Calculated properties

Task: estimate the GGA-PBEsol result for W2MoC3 in P-6m2 (+1% uniaxial strain along [11-20]).
Answer: density of states within about 0.2 eV of the Fermi energy 0.174 states/eV per atom

Q: What does r²SCAN give for trigonal AuBiSe₂ in P3m1?
A: The density of states within about 0.2 eV of the Fermi energy is 0.238 states/eV per atom and the mean carrier speed at the Fermi energy is 4.341 10⁵ m/s.

Task: estimate the LDA result for tetragonal HfSnS₄ in P-4m2 (remark: doubtful).
Answer: density of states within about 0.2 eV of the Fermi energy 0.128 states/eV per atom

Q: What does GGA-PBE give for orthorhombic Fe₂Pt₃PdNi₂ in Pmm2 (uniaxial ε_[001] = -2.4%, ε⊥ = 0)?
A: The density of states within about 0.2 eV of the Fermi energy is 0.876 states/eV per atom, the degree of spin polarisation around EF is -51.43 % and the maximum spin magnetic moment on a single atom is 3.099 μ_B.